First-principles data

* atomic N adlayer on Co/Si-terminated CoSi(100), 1.17 nm² cell: rev-vdW-DF2 (remark: not checked against measurements) E_f per adsorbate at 0.9 nm⁻² (average, referenced to N2(g)) -0.05 eV, E_f per adsorbate at 3.4 nm⁻² (average, referenced to N2(g)) 0.02 eV
* NH on NiAl(110) with mixed Al/Ni termination, 0.94 nm² cell: optB88-vdW//rev-vdW-DF2 (remark: not checked against measurements; the surface itself rearranges) average formation energy per adsorbate at a coverage of 10.7 nm⁻², relative to gas-phase NH3 and H2 -0.38 eV, average formation energy per adsorbate at a coverage of 12.8 nm⁻², relative to gas-phase NH3 and H2 -0.19 eV
* overlayer of CN on Al-terminated Al3Ta(110), 1.4 nm² cell: RPBE//rev-vdW-DF2 (remark: not checked against measurements; the surface itself rearranges; lies above a mixture of thinner and denser layers in rev-vdW-DF2) adsorbate formation energy, averaged over all adsorbates at 2.9/nm², with respect to CH4(g), NH3(g) and H2(g) 2.66 eV
* an adlayer of atomic Cl on Si-terminated NbSi2(10-12), 1.53 nm² cell: optB88-vdW//rev-vdW-DF2 (remark: not checked against measurements) E_f per adsorbate at 0.7 nm⁻² (average, referenced to Cl2(g)) -2.31 eV, E_f per adsorbate at 2.6 nm⁻² (average, referenced to Cl2(g)) -2.31 eV, E_f per adsorbate at 3.9 nm⁻² (average, referenced to Cl2(g)) -2.28 eV, E_f per adsorbate at 5.2 nm⁻² (average, referenced to Cl2(g)) -2.25 eV
* F adlayer on the Si-terminated Mo5Si3(110) surface, 1.01 nm² cell: optB88-vdW//rev-vdW-DF2 (remark: not checked against measurements; the surface itself rearranges; at best metastable in rev-vdW-DF2) E_f per adsorbate at 15.9 nm⁻² (average, referenced to F2(g)) -3.61 eV
* an adlayer of CH on Ir(211), 1.09 nm² cell: r2SCAN+rVV10//rev-vdW-DF2 (remark: lies above a mixture of thinner and denser layers in rev-vdW-DF2) average formation energy per adsorbate at a coverage of 13.7 nm⁻², relative to gas-phase CH4 and H2 1.19 eV
* C5H5 adsorbed on Mo(111), 1.2 nm² cell: optB88-vdW//rev-vdW-DF2 (remark: not checked against measurements) average formation energy per adsorbate at a coverage of 0.8 nm⁻², relative to gas-phase CH4 and H2 3.61 eV, average formation energy per adsorbate at a coverage of 1.7 nm⁻², relative to gas-phase CH4 and H2 3.82 eV, average formation energy per adsorbate at a coverage of 2.5 nm⁻², relative to gas-phase CH4 and H2 3.92 eV, average formation energy per adsorbate at a coverage of 3.3 nm⁻², relative to gas-phase CH4 and H2 4.06 eV, average formation energy per adsorbate at a coverage of 4.2 nm⁻², relative to gas-phase CH4 and H2 4.47 eV
* layer of H(ads) on Si-terminated C49-TiSi2(021) (axis convention a < c < b), 1.36 nm² cell: optB88-vdW//rev-vdW-DF2 (remark: not checked against measurements; the surface itself rearranges) E_f per adsorbate at 22.1 nm⁻² (average, referenced to H2(g)) -0.09 eV, E_f per adsorbate at 23.6 nm⁻² (average, referenced to H2(g)) -0.07 eV
* an adlayer of Cp on Ni/Si-terminated NiSi(111), 1.54 nm² cell: optB88-vdW//rev-vdW-DF2 (remark: not checked against measurements) average formation energy per adsorbate at a coverage of 0.6 nm⁻², relative to gas-phase CH4 and H2 4.28 eV, average formation energy per adsorbate at a coverage of 1.3 nm⁻², relative to gas-phase CH4 and H2 4.32 eV, average formation energy per adsorbate at a coverage of 1.9 nm⁻², relative to gas-phase CH4 and H2 4.35 eV, average formation energy per adsorbate at a coverage of 2.6 nm⁻², relative to gas-phase CH4 and H2 4.37 eV
* adlayer of atomic O on Si-terminated PtSi(011) (axes b < a < c), 1.58 nm² cell: r2SCAN+rVV10//rev-vdW-DF2 (remark: not checked against measurements) E_f per adsorbate at 0.6 nm⁻² (average, referenced to O2(g)) -2.82 eV
* atomic H adlayer on the Mo/Si-terminated (110) surface of tetragonal MoSi2, 1.25 nm² cell: optB88-vdW//rev-vdW-DF2 (remark: not checked against measurements; the surface itself rearranges) E_f per adsorbate at 16.8 nm⁻² (average, referenced to H2(g)) -0.14 eV
* Ru(10-15) surface covered with Me-amd ligands, 1.35 nm² cell, Me-amd: N,N'-dimethylacetamidinate: optB88-vdW//rev-vdW-DF2 (remark: not checked against measurements; a forced packing, past saturation) adsorbate formation energy, averaged over all adsorbates at 4.4/nm², with respect to CH4(g), NH3(g) and H2(g) 3.16 eV, adsorbate formation energy, averaged over all adsorbates at 5.2/nm², with respect to CH4(g), NH3(g) and H2(g) 4.05 eV
* an adlayer of atomic C on Si-terminated IrSi(011) (axes b < a < c), 1.57 nm² cell: r2SCAN+rVV10//rev-vdW-DF2 (remark: not checked against measurements; the surface itself rearranges) average formation energy per adsorbate at a coverage of 5.1 nm⁻², relative to gas-phase CH4 and H2 2.94 eV
* CH on CoSi2(110) with mixed Co/Si termination, 1.21 nm² cell: optB88-vdW//rev-vdW-DF2 (remark: not checked against measurements) average formation energy per adsorbate at a coverage of 0.8 nm⁻², relative to gas-phase CH4 and H2 1.07 eV, average formation energy per adsorbate at a coverage of 2.5 nm⁻², relative to gas-phase CH4 and H2 1.25 eV, average formation energy per adsorbate at a coverage of 4.9 nm⁻², relative to gas-phase CH4 and H2 1.29 eV
* adlayer of MeCp on Al/Sc-terminated Al3Sc(111), 2.03 nm² cell: r2SCAN+rVV10//rev-vdW-DF2 (remark: not checked against measurements) average formation energy per adsorbate at a coverage of 0.5 nm⁻², relative to gas-phase CH4 and H2 5.69 eV, average formation energy per adsorbate at a coverage of 1.0 nm⁻², relative to gas-phase CH4 and H2 5.75 eV, average formation energy per adsorbate at a coverage of 1.5 nm⁻², relative to gas-phase CH4 and H2 5.80 eV, average formation energy per adsorbate at a coverage of 2.0 nm⁻², relative to gas-phase CH4 and H2 5.88 eV
* an adlayer of NH2 on Al/Rh-terminated RhAl(110), 1.01 nm² cell: r2SCAN+rVV10//rev-vdW-DF2 (remark: not checked against measurements; the surface itself rearranges) average formation energy per adsorbate at a coverage of 11.9 nm⁻², relative to gas-phase NH3 and H2 -0.06 eV, average formation energy per adsorbate at a coverage of 13.8 nm⁻², relative to gas-phase NH3 and H2 0.04 eV